| crystal | symmetry | method | magnetic moment per atom [μB/atom] |
|---|---|---|---|
| Cs6MnO4 | P63mc | PBE+U | 0.00 |